[PET-OMat-S (machine-learned potential)] intermetallic VIr4Ni3 (#139): bulk modulus = 267 GPa